Simulation summary

formula	space group	functional	V/N [A^3/atom]
monoclinic TiScYCaO6	Pc, No. 7	DFT (r2SCAN)	11.7